monoclinic SSe7Sn3Ti [Pm]
functional: r2SCAN+D3(BJ)
V/N: 24.9 Å³/atom

orthorhombic Cu2O3Pb [Cmmm], with the lattice vectors of CaCu2O3
functional: r²SCAN
avg. NN distance rNN: 1.962 Å
mean Pb-site bond distance (CN = 8): 2.531 Å

tetragonal Ga3NbZr4 [I4/mmm]
functional: r²SCAN
V/N: 19.1 Å³/atom

orthorhombic Ag2Cu4Pt [Imm2]
functional: LDA
DOS within ~0.2 eV of EF: 0.326 states/eV per atom

In2B4PSb5 [P3m1], +1.5% biaxial strain in the (0001) plane
functional: r2SCAN+rVV10
V/N: 22.0 Å³/atom

delta-NW [P-6m2], uniaxial strain ∥ [0001]: +4.5%, transverse dimensions constant
functional: TPSS
DOS within ~0.2 eV of EF: 0.565 states/eV per atom
mean Fermi velocity ⟨vF⟩: 6.741 10⁵ m/s

tetragonal CoCu8 [I4/mmm]
functional: GGA-PBEsol
calculated VBM–CBM gap: 0.00 eV

Co2Pd3Ni [C2/m]
functional: PBEsol+DMFT
largest long-lived d-shell local moment in the paramagnetic state: 1.818 Bohr magnetons
largest instantaneous d-electron local moment: 1.961 Bohr magnetons

tetragonal CCoIr2Mg [P4/mmm]
functional: HSE
remark: doubtful: the run may have ended in a false, metastable or unconverged electronic or spin state
stiffness matrix element C44: -44.35 GPa

rhombohedral O12Sc6Te [R-3]
functional: GGA-PBEsol
conduction-band effective mass: 1.65 m_0

tetragonal CuLu2O4 [I4/mmm], with the lattice vectors of La2CuO4
functional: r²SCAN
DOS within ~0.2 eV of EF: 0.106 states/eV per atom

tetragonal CoGa5Zr [P4/mmm]
functional: GGA-PBEsol
crystal density: 7.569 g/cm³
avg. NN distance rNN: 2.538 Å
lattice constant a: 4.077 Å
c: 6.582 Å
mean Zr-site bond distance (CN = 12): 2.868 Å